(010) CoFe2 surface (Fmmm, orthorhombic), 7.9 Å film by GGA-PBEsol -> mean density of states in a window of roughly ±0.2 eV centred on EF 0.894 states/eV per atom, spin polarisation near the Fermi level -51.06 %, maximum local spin moment 2.679 μ_B
(10-10) IrTe2 surface (P-3m1, trigonal), 6.8 Å film by optB88-vdW -> mean density of states in a window of roughly ±0.2 eV centred on EF 0.420 states/eV per atom
CoNiAl (P3m1), (11-20) surface, 3.9 Å film by GGA-PBEsol -> mean density of states in a window of roughly ±0.2 eV centred on EF 1.304 states/eV per atom, spin polarisation near the Fermi level -44.98 %, maximum local spin moment 1.552 μ_B
dhcp La (P63/mmc), (0001) surface, 6.1 Å film by WC -> mean density of states in a window of roughly ±0.2 eV centred on EF 1.702 states/eV per atom
TaRu3 (Pm-3m), (111) surface, 8.9 Å film by r²SCAN -> mean density of states in a window of roughly ±0.2 eV centred on EF 0.999 states/eV per atom
(110) AgSe surface (F-43m, cubic), 8.3 Å film by GGA-PBE -> mean density of states in a window of roughly ±0.2 eV centred on EF 0.897 states/eV per atom
(0001) dhcp Cu surface, 14.5 Å film by PW91 -> mean density of states in a window of roughly ±0.2 eV centred on EF 0.325 states/eV per atom
NiFeMn (I4mm, tetragonal) by GGA-PBEsol (remark: doubtful) -> mean density of states in a window of roughly ±0.2 eV centred on EF 1.195 states/eV per atom, ⟨vF⟩ 2.699 10⁵ m/s, spin polarisation near the Fermi level -15.04 %, maximum local spin moment 1.747 μ_B
1T-PtSe2 (P-3m1, trigonal) by LDA -> mean density of states in a window of roughly ±0.2 eV centred on EF 0.252 states/eV per atom, ⟨vF⟩ 4.822 10⁵ m/s
(100) VFeSi2 surface (P21, monoclinic), 9.1 Å film by GGA-PBE (remark: doubtful) -> mean density of states in a window of roughly ±0.2 eV centred on EF 1.020 states/eV per atom
TiVO4 (Cmmm), (100) surface, 9.8 Å film by PW91 -> mean density of states in a window of roughly ±0.2 eV centred on EF 0.323 states/eV per atom, spin polarisation near the Fermi level 98.88 %, maximum local spin moment 1.005 μ_B
ordered Hf0.25Zr0.25Ti0.5N (I4/mmm, tetragonal) by GGA-PBE -> mean density of states in a window of roughly ±0.2 eV centred on EF 0.393 states/eV per atom
(110) NiCoSi4 surface (I41/amd, tetragonal), 7.6 Å film by rev-vdW-DF2 -> mean density of states in a window of roughly ±0.2 eV centred on EF 0.379 states/eV per atom
(110) Co2Fe5 surface (C2/m, monoclinic), 7.7 Å film by GGA-PBEsol (remark: doubtful) -> mean density of states in a window of roughly ±0.2 eV centred on EF 0.886 states/eV per atom, spin polarisation near the Fermi level -56.47 %
(010) ordered Hf0.5Ti0.5Si surface (P21/m, monoclinic), 5.6 Å film by GGA-PBEsol -> mean density of states in a window of roughly ±0.2 eV centred on EF 0.526 states/eV per atom
B2 AlNi by r²SCAN -> mean density of states in a window of roughly ±0.2 eV centred on EF 0.414 states/eV per atom
(110) rock-salt LaSe surface (Fm-3m, cubic), 17.0 Å film by GGA-PBEsol -> mean density of states in a window of roughly ±0.2 eV centred on EF 0.690 states/eV per atom
Fe4Ni (Fmmm), (010) surface, 4.0 Å film by GGA-PBE -> mean density of states in a window of roughly ±0.2 eV centred on EF 1.157 states/eV per atom, maximum local spin moment 2.788 μ_B
(100) SnRh2Ir surface (I4/mmm, tetragonal), 7.9 Å film by GGA-PBE -> mean density of states in a window of roughly ±0.2 eV centred on EF 0.893 states/eV per atom
(11-20) NiAs-type PdSb surface, 8.1 Å film by AM05 -> mean density of states in a window of roughly ±0.2 eV centred on EF 0.481 states/eV per atom
(100) CoFeB2 surface (Pmn21, orthorhombic), 9.0 Å film by GGA-PBEsol -> mean density of states in a window of roughly ±0.2 eV centred on EF 0.610 states/eV per atom, spin polarisation near the Fermi level -57.53 %, maximum local spin moment 1.973 μ_B
(001) MnSe surface (Fm-3m, cubic), 5.1 Å film by LDA -> mean density of states in a window of roughly ±0.2 eV centred on EF 0.780 states/eV per atom, spin polarisation near the Fermi level -6.96 %, maximum local spin moment 3.645 μ_B
(001) PdCo surface (C2/m, monoclinic), 13.1 Å film by BLYP -> mean density of states in a window of roughly ±0.2 eV centred on EF 1.226 states/eV per atom, spin polarisation near the Fermi level -79.92 %, maximum local spin moment 1.933 μ_B
CuPtZr2, (110)-oriented film, about 9 Å thick by GGA-PBE -> mean density of states in a window of roughly ±0.2 eV centred on EF 1.006 states/eV per atom
(001) Au2Ti surface (I4/mmm, tetragonal), 8.5 Å film by AM05 -> mean density of states in a window of roughly ±0.2 eV centred on EF 1.187 states/eV per atom, spin polarisation near the Fermi level 8.87 %, maximum local spin moment 0.120 μ_B
Ag3Au, (111)-oriented film, about 10 Å thick by LDA (remark: doubtful) -> mean density of states in a window of roughly ±0.2 eV centred on EF 0.237 states/eV per atom
L11 NiCu (R-3m), (10-10) surface, 5.0 Å film by AM05 -> mean density of states in a window of roughly ±0.2 eV centred on EF 1.184 states/eV per atom, spin polarisation near the Fermi level -57.99 %, maximum local spin moment 0.572 μ_B
HfC, (001)-oriented film, about 12 Å thick by LDA -> mean density of states in a window of roughly ±0.2 eV centred on EF 0.150 states/eV per atom
(100) Ti5HfN6 surface (C2/m, monoclinic), 13.5 Å film by LDA -> mean density of states in a window of roughly ±0.2 eV centred on EF 0.398 states/eV per atom
CoTi (Pm-3m, cubic) by LDA -> mean density of states in a window of roughly ±0.2 eV centred on EF 1.314 states/eV per atom, ⟨vF⟩ 3.308 10⁵ m/s, maximum local spin moment 0.209 μ_B
(111) L12 LiAu3 surface, 4.6 Å film by PW91 (remark: doubtful) -> mean density of states in a window of roughly ±0.2 eV centred on EF 0.259 states/eV per atom
(110) bcc Au surface, 6.9 Å film by PW91 -> mean density of states in a window of roughly ±0.2 eV centred on EF 0.296 states/eV per atom